Q: What does PBEsol give for Rb2NaP (P63/mmc)?
A: The volume is 33.0 A^3/atom.

Task: estimate the rVV10 result for ISY (Pmmn, no. 59).
Answer: volume 34.0 A^3/atom